According to r2SCAN, an O atom (neighbours Ga at 1.83 Å (which has 4 O), In at 2.07 Å (5 O), Zn at 2.31 Å (5 O); 2.54 Å from the defect) at interstitial H (charge -1; as H on metal; nearest metals Zn at 1.6 Å, Zn at 1.8 Å, Ga at 2.8 Å, Ga at 3.0 Å and In at 3.1 Å) in amorphous InGaZnO4 (cooled at 3 K/ps) (remark: such values missed their lab check; a learned potential made the glass; usually not the lowest form at this charge) has a ¹⁷O quadrupolar coupling constant C_Q of -4.82 MHz and a quadrupolar asymmetry of 0.86.